DFT results

WC predicts that LiNbO3-type ZnGeO3 (remark: doubtful: it includes the strain energy of another functional's geometry) has a formation energy per atom of -1.58 eV/atom.
DFT-PBEsol gives Ag1 Ti1 Zr1 (#107) a formation energy per atom of -0.09 eV/atom.